DFT results

At the TASK on r²SCAN geometries level, Si-doped InAs (F-43m, 6.6×10²⁰ cm⁻³, 3.7% of In sites substituted) (non-SOC calculation, ordered array of charge-neutral dopants, undoped r2SCAN+rVV10 cell parameters) (remark: not checked against measurements) shows a theoretical EC − EV of the undoped host of 0.654 eV.
At the HSE06 + Boltzmann transport with a constant mean free path level, FeSi-type PdGa (relaxed using the r2SCAN functional) (remark: the same calculation in r2SCAN missed its lab check) shows a weak-field ordinary Hall coefficient at 295 K of 6.02 ×10⁻¹⁰ m³/C.
At the transition-state theory on ωB97M-V//r²SCAN+rVV10 level, the reaction [C5H7O2]* + HfCp2Me2 → Me* + [C5H7O2]Hf(C5H5)2Me* (HfCp2Me2 = bis(cyclopentadienyl)dimethylhafnium) at a full inhibitor layer of acetylacetone (enol) (bound by Hacac + OH* → C5H7O2* + H2O; 3.3 per nm²), less one molecule per cell, on amorphous HfO2 film surface with an areal OH density of 6.7/nm² (1.19 nm² surface unit cell, gas-phase pressure of 10 Pa) (remark: not checked against measurements; a product has no bond to the surface, and might desorb; an unconfirmed saddle; one patch of a glass that a learned potential made; with estimated vibrations) shows a decadic logarithm of the reverse reaction rate constant, k in s⁻¹, at 250 °C of 5.6.
At the r²SCAN-D4//ωB97X-D3(BJ) level, the gas-phase dissociative electron attachment e⁻ + SiH3CH2SiH2Me → CH3SiH2CH2SiH2 + H⁻ (parent molecule: 1,3-disilabutane) (remark: not checked against measurements) shows a thermochemical threshold Eth(0 K) of 3.01 eV.
At the rev-vdW-DF2 level, the CH3N(C)CH2CH2N(C)CH2 adsorbate on the Al/Co-terminated CoAl(110) facet shows a smallest bond length between C of the adsorbate and Co of the surface of 1.83 Å, a smallest bond length between C of the adsorbate and Al of the surface of 2.23 Å, a d_max(C-N) within the adsorbate of 1.48 Å and a C–C bond length in the adsorbate of 1.54 Å.
At the B3LYP-D4/C-PCM level, the third intermediate in the aqueous cleavage of the Si-O bond of SiF3-OH by H3PO4 (3 further explicit waters, etchant at 1 mol/L, associative path; at this point: adduct) shows a Si-O bond distance (bond to the leaving group) of 1.838 Å.
According to r²SCAN+rVV10, polar orthorhombic (Pca21) HfO2 with In on 18.8% of the cation sites and compensating vacancies on 4.69% of the O sites (stress-free, one quasi-random Hf26In6O61 cell) has a volume per cation of 33.46 Å³ and a ⟨δ_polar⟩ of the anions from fluorite sites of 0.215 Å.
According to ωB97M-V//ωB97X-D3(BJ), gaseous PtMe (name: methylplatinum) has a ground-state spin multiplicity (2S + 1) of 2.
At the transition-state theory on ωB97M-V//r²SCAN+rVV10 level, the ligand transfer F* + BCl3 → Cl* + BFCl2, which hands Cl to a top Hf atom (originally bonded to 6 F) on HfF4 in the amorphous phase (1.39 nm^2 surface supercell) (remark: r2SCAN+rVV10 missed its lab check on barriers; a lower path may exist; much of the barrier may be the way back from a partly reacted state; one site of one small amorphous model) shows a log10(rate/s⁻¹) per free site, from the gas at 1 Torr and 150 °C of 4.6, a log10(rate/s⁻¹) per free site, from the gas at 1 Torr and 250 °C of 3.9 and a log10(rate/s⁻¹) per free site, from the gas at 1 Torr and 350 °C of 3.4.
At the PBE0-D3(BJ)//ωB97X-D3(BJ) level, the homogeneous gas reaction Al(CH3)2Cl + SiF2 → Al(SiClF2)(CH3)2 (bond insertion) shows a molar reaction enthalpy ΔrH at T = 298 K of -82.3 kJ/mol.
According to LDA on r²SCAN+rVV10 geometries, an isolated slab with 6 metal-atom layers built from bulk ferroelectric Pca21 ZrO2 in the (001) orientation (polar along c, 1×2 in-plane supercell, 2 ion pairs adsorbed (OH⁻ on the positive side, H⁺ on the negative side), 1 substitutional strontium on zirconium sites and 1 oxygen vacancy per 53 Å² supercell, dopants in the cation plane nearest the positive polar surface) (remark: not checked against measurements) has a doping reaction energy (reactant: rock-salt SrO, by-product: monoclinic ZrO2) of -1.236 eV per Sr.
At the B2GP-PLYP-D3(BJ)//ωB97X-D3(BJ) level, dissociative electron attachment to gas-phase SiHBr3 yielding H⁻ and SiBr3 (remark: not checked against measurements) shows a thermochemical threshold Eth(0 K) of 3.12 eV.
At the optB88-vdW//rev-vdW-DF2 level, CH₂C(CH₂)NC(CH₃)NC(CH₂)CH₂* -> CH₂C(CH)NC(CH₃)NC(CH₂)CH₂* + H* on δ-Ni₂Si(100) with Ni termination, in the b < a < c setting (remark: not checked against measurements) shows a surface reaction energy ΔE, each adsorbate in its own cell of 0.68 eV.
According to transition-state theory on HSE06-D3(BJ)//r²SCAN+rVV10, the reaction O-H* + Hf(NMe2)4 → O-Hf(NMe2)3* + HNMe2 (Hf(NMe2)4 = tetrakis(dimethylamido)hafnium) at a full inhibitor layer of ethanol (bound by EtOH + OH* → C2H5O* + H2O; 3.4 per nm²), less one molecule per cell, on amorphous MoO3 with an OH density of 4.1 nm⁻², as a model of native Mo oxide (1.46 nm² surface unit cell, gas-phase pressure of 10 Pa) (remark: not checked against measurements; a structure isn't fully relaxed; from a constrained structure, not a true saddle; its electronic state is in doubt; may be too low, as electrons probably enter the slab's coarsely sampled conduction band; one patch of a glass that a learned potential made; the true top may be higher; with estimated vibrations) has a lg(r_net / s⁻¹) per site, competing pathways excluded, T = 150 °C of 4.1, a lg(r_net / s⁻¹) per site, competing pathways excluded, T = 250 °C of 4.1 and a lg(r_net / s⁻¹) per site, competing pathways excluded, T = 350 °C of 4.0.
At the ωB97M-V//ωB97X-D3(BJ) level, the dissociative attachment process e + FeCl2(CO)2 → Cl + FeCl(CO)2⁻ in the gas phase (remark: not checked against measurements; spin-contaminated) shows a thermochemical threshold Eth(0 K) of 1.66 eV.
According to r²SCAN ΔSCF on HSE06 geometries, an Al atom (bonded to 4 O at 1.79 to 1.84 Å; 2.2 Å from the defect's centre; 4.6 Å into the amorphous Al2O3 from the interface) at an O vacancy (charge +2; 4.5 Å into the amorphous Al2O3 from the interface) in a stack of cation-terminated In0.5Ga0.5As(001)/Al2O3 heterostructure (remark: atoms' shifts narrowly missed their lab check; one small model of the interface; the alloy is an ordered stand-in; the frozen core made Al's shifts 12% off in test molecules) has an Al 2p core-level shift relative to the same atom in the defect-free structure of 1.16 eV.
According to r²SCAN ΔSCF on r²SCAN+rVV10 geometries, an O atom (bonded to C, and to 2 W of the surface) of intact adsorbed MeCHO on bare (110)-oriented tungsten surface (coverage 0.88 × 10¹⁴ cm⁻²) (remark: not checked against measurements) has a core-level O 1s binding-energy shift (relative to O bonded to C in gaseous MeCHO, after adding the adsorbate-free surface's work function) of -2.09 eV, an initial-state part of the O 1s shift (relative to O bonded to C in gaseous MeCHO, after adding the adsorbate-free surface's work function) of 2.07 eV and a final-state (screening) part of the O 1s shift (relative to O bonded to C in gaseous MeCHO, after adding the adsorbate-free surface's work function) of -4.16 eV.
At the r2SCAN level, P at the coincidence interface of Mo(001) with TiN(001) (substituting for Mo 1.8 Å from the interface plane, one solute atom per 0.79 nm², matched at 8:9 surface cells, rotated by 45°, TiN strained by -0.7% and -0.7%) (remark: not checked against measurements; an idealized interface, with no sites tried inside the TiN) shows an E_seg vs. substitutional solute in bulk Mo (E_seg < 0: segregation favored) of -2.61 eV.
According to HSE06, Ti(i) in cubic GaAs (most favourable atomic arrangement for each defect charge) has an algebraically smallest eigenvalue of Pij, the elastic dipole tensor, in the +2 charge state with EF at the valence-band edge (positive if the crystal expands) of 6.9 eV, a middle eigenvalue of the elastic dipole tensor, charge state +2, EF at the valence band maximum (positive for lattice expansion) of 6.9 eV and a highest principal component of the elastic dipole tensor, P_max (charge state +2, Fermi level at the valence band maximum, positive for expansion of the host) of 7.8 eV.
At the rev-vdW-DF2 level, Al(CH3)2Cp adsorbed on Al-terminated Al3Ta(110) (remark: some starts fell apart, so it may be short-lived) shows a change in zero-point energy upon adsorption of 0.01 eV, a sum of net atomic Bader charges over the adsorbate of -0.92 e, an adsorbate-induced work function change, one adsorbate per 1.4 nm² of -0.43 eV and a maximum harmonic vibrational wavenumber of the adsorbate of 3128 cm^-1.
At the HSE06 (relaxed in HSE06) level, a-In-Zn-O (In:Zn = 1:5) containing an H_i defect (N = 150 atoms, sample 2) (remark: a learned potential made the glass; not checked against measurements; the RPA puts such levels lower in energy) shows a (+1/-1) CTL below the CBM (minimum-energy site for each charge, hydridic H only at -1) of -1.22 eV and an E_CBM − ε(+1/-1), each charge state in its own ground-state site of -1.18 eV.
At the PBE0-D3(BJ) level, the gas-phase reaction Zr(NiPr2)4 → Zr(NiPr2)3 + NiPr2 (remark: not checked against measurements; the functionals disagree widely) shows a bond dissociation enthalpy, ΔH_298 of 318.5 kJ/mol and a reaction entropy at 298 K and 1 bar of 242 J/(mol K).
At the r2SCAN level, Fe(i) in beta-Ga2O3 (C2/m) (net charge: +1, number of unpaired electrons: 3) shows a d(Fe–O) to the closest O atom of 1.81 Å, a 2nd to 3rd shortest Fe–O interatomic distance of 2.00 Å and a d(Fe–Ga) to the closest Ga atom of 2.33 Å.
At the HISS level, an N vacancy near the interface of Si3N4 on the polar faces of GaN (3.9-Å depth in GaN relative to interface 1, (0001) (Ga-polar) GaN face adjoining Si3N4, bonded to 4 Ga atoms) (remark: one site in one model; the same calculation in HSE06 missed its lab check) shows an ε(+3/+1) − E_VBM, GaN of 0.87 eV, an ε(+1/0) − E_VBM, GaN of 3.34 eV and an ε(0/-1) − E_VBM, GaN of 3.64 eV.
At the HSE06 level, oxygen vacancy (V_O) in low-density amorphous InGaZnO4 (ρ = 5.24 g/cm³) (averaged over sites) (remark: a learned potential made the glass; not checked against measurements) shows a minimum one-hop energy barrier for vacancy migration, charge +2 of 0.71 eV.
At the LAK on r²SCAN geometries level, an In atom (neighbours O at 2.05, 2.06, 2.14, 2.23 and 2.25 Å; nearest metal Zn at 3.09 Å; 4.46 Å from the defect) at an O vacancy holding two H (charge +1; as two H on metals; the missing O was bonded to 2 In and 1 Zn; nearest metals Zn at 1.8 Å, In at 2.1 Å, In at 2.2 Å, In at 3.2 Å and In at 3.4 Å) in amorphous In-Zn-O with In:Zn = 1:1 (remark: a learned potential made the glass; the structure isn't a minimum in HSE06; the isotropic part lacks core polarization; this form is never the stable one in HSE06) shows an a_iso(¹¹⁵In) of -31.2 MHz, a ¹¹⁵In hyperfine coupling tensor principal component (smallest in magnitude) of -30.2 MHz, a middle eigenvalue of the In-115 hyperfine matrix (ordered by magnitude) of -31.5 MHz and a ¹¹⁵In HFCC (largest-magnitude principal component) of -32.0 MHz.
According to r²SCAN+rVV10, Cr(In) in zinc-blende InAs has a number of unpaired electrons in the +1 charge state of 2, a number of unpaired electrons in the 0 charge state of 3, a local magnetic moment on the Cr atom in charge state +1, within its PAW sphere of 2.69 μB and a local magnetic moment on the Cr atom in charge state 0, within its PAW sphere of 2.98 μB.
At the ωB97M-V//ωB97X-D3(BJ) level, the gas-phase ligand exchange IrF6 + BH3 → IrHF5 + BH2F (remark: not checked against measurements; strong spin-orbit coupling is left out) shows a molar reaction enthalpy ΔrH at T = 298 K of -165.7 kJ/mol, a ΔG of reaction at 100 °C and 1 bar of -182.8 kJ/mol, a ΔG of reaction at 200 °C and 1 bar of -186.8 kJ/mol, a ΔG of reaction at 300 °C and 1 bar of -190.6 kJ/mol and a ΔG of reaction at 400 °C and 1 bar of -194.3 kJ/mol.
At the LAK with a full core hole on r²SCAN geometries level, an O atom (neighbours Zn at 1.94 Å (which has 4 O), Zn at 1.95 Å (4 O), Zn at 2.01 Å (4 O), Zn at 2.02 Å (3 O); 2.6 Å from the defect) at an O vacancy (charge 0; the missing O was bonded to 1 In and 3 Zn; nearest metals Zn at 1.5 Å, Zn at 1.7 Å, In at 1.9 Å, Zn at 2.5 Å and Zn at 3.6 Å) in amorphous In-Ga-Zn-O (In:Ga:Zn = 1:1:4) (remark: such values missed their lab check; a learned potential made the glass) shows an O K-edge XAS onset shift vs. the same atom in the defect-free structure of -0.07 eV and an O K-edge XANES centroid shift (same atom, with defect minus without) of -0.22 eV.
At the r²SCAN-D4//ωB97X-D3(BJ) level, the W(CO)5⁻ + NH3 channel of dissociative attachment to W(CO)5(NH3) in the gas phase (remark: not checked against measurements) shows a thermochemical threshold Eth(0 K) of -0.94 eV.
At the r2SCAN level, an In atom (bonded to 4 O and 1 H; to 5 O without the defect; 1.95 Å from the defect) at an O vacancy holding one H (charge -1; as H on metal; the missing O was bonded to 3 In and 1 Zn; nearest metals Zn at 1.9 Å, In at 2.2 Å, In at 2.2 Å, In at 2.8 Å and Zn at 3.5 Å) in amorphous In-Ga-Zn-O (In:Ga:Zn = 2:1:1) (remark: such values missed their lab check, which had only other elements; a learned potential made the glass; it may ionize in a larger cell; metals trap two of the electrons, and in HSE06 such forms are almost never as stable as charge +1; the sign means little, as η is near 1) shows a nuclear quadrupole interaction constant C_Q(¹¹⁵In) of 231 MHz and an EFG tensor asymmetry of 0.97.
According to HSE06, a Si dangling bond back-bonded to three O atoms near the SiO2/Si(001) interface (3.1 Å from interface 1 on the amorphous SiO2 side) (remark: one site in one model) has a spin-only total magnetic moment of the supercell, charge state -1 of 0.00 μB, a d(Si–O), shortest bond of the Si atom, q = -1 of 1.705 Å and an IAO partial charge on Si (charge state -1) of 0.84 e.